trigonal ZnB2I8 in P-3m1, #164 / PBE+D3(BJ) / CBM effective mass 0.61 mₑ
orthorhombic MgZnO2 in Pmn21, #31, uniaxial [010] strain of -2% / PBE / longest O bond length in the first coordination shell 2.018 Å / average lateral strain 0.677 %
FeCoNi in Pmm2 / EAM (force field) / V/N 11.2 A^3/atom
trigonal HfSSe in P3m1, #156 / r2SCAN+rVV10 / calculated E_g^dir 1.904 eV